MgTe (Fm-3m), +1% uniaxial strain along [001] by DFT (LDA) → median photon energy of the optical transitions 4.258 eV, total energy per atom referenced to zero strain 0.710 meV/atom, tension-positive uniaxial stress 0.906 GPa
rhombohedral TiGaCr$_3$Se$_8$ (R3m), uud state by MGGAC → calculated VBM–CBM gap 0.8 eV
Ti3ZrBi2P2 (P-6m2), at 2.5 GPa by DFT (r2SCAN) → change in cell volume -2.135 %
triclinic CH$_8$N$_4$O$_4$Te (P$\bar{1}$), (100) in-plane biaxial strain of +2% by rVV10 → electron effective mass 1.06 m_0
Hg2Zn5Se7 (I-4m2) by DFT-PBEsol (remark: doubtful: the gap is so narrow that the bands may be inverted) → harmonic mean of the directional hole effective masses 0.096 m_0
Ga2AlAs3 (I-4m2), -2.4% biaxial strain in the (001) plane by PET-OMat-S (machine-learned potential) (remark: without LO-TO splitting) → highest Γ-point phonon frequency 377 cm-1
orthorhombic Lu$_4$CS$_3$ (Cmmm) by DFT (r2SCAN) → volume 19 Å^3/atom
monoclinic TiWCa$_2$O$_6$ (C2/m) by hybrid DFT (HSE06) (remark: without LO-TO splitting) → highest Γ-point phonon frequency 771 cm-1